First-principles data

Crystal; Space group; Theory; Remark; Result
ordered AlAs0.8Sb0.2; R3m, rhombohedral; MGGAC; -; hole effective mass (harmonic mean over directions) 0.347 mₑ
Cd6S5Se; C222; LMBJ; -; hole effective mass (harmonic mean over directions) 0.524 mₑ
ordered Cs0.5Rb0.5MgBi; P4mm, tetragonal; DFT-PBEsol; -; "hole effective mass (harmonic mean over directions) 0.384 mₑ; G_H 11.10 GPa; E_VRH 27.61 GPa; elastic stiffness c11 43.75 GPa; elastic stiffness c12 6.77 GPa"
Sr2Sn; Fm-3m; HLE16; -; hole effective mass (harmonic mean over directions) 0.746 mₑ
La2YLuO6; P21/c, monoclinic; DFT-PBEsol; doubtful; hole effective mass (harmonic mean over directions) 1.050 mₑ
Cs3F2Cl; P-3m1, trigonal; MS1; doubtful; hole effective mass (harmonic mean over directions) 4.518 mₑ
MgY2SiO6; I4/m, tetragonal; DFT-PBEsol; doubtful; hole effective mass (harmonic mean over directions) 2.074 mₑ
BeMg4SSe4; R3m, rhombohedral; DFT-PBEsol; -; hole effective mass (harmonic mean over directions) 0.564 mₑ
Na2TlInBr4; P2/m, monoclinic; DFT-PBEsol; -; "hole effective mass (harmonic mean over directions) 0.774 mₑ; G_H 8.59 GPa; E_VRH 22.62 GPa; Poisson's ratio (Voigt–Reuss–Hill average) 0.317; polycrystalline longitudinal sound velocity 2.619 km/s"
SnZn3Se2Te2; Amm2; LAK; -; hole effective mass (harmonic mean over directions) 0.569 mₑ
Li2RbPSeS3; Cm; r²SCAN+D4; -; "hole effective mass (harmonic mean over directions) 1.761 mₑ; highest zone-center phonon frequency of the computed cell 542.9 1/cm; excess enthalpy over a mechanical mixture of I-42m Li2RbPS4 and I-42m Li2RbPSe4 2.286 meV atom⁻¹"
Sn2TaSb3O12; P1; vdW-DF-cx; -; hole effective mass (harmonic mean over directions) 1.467 mₑ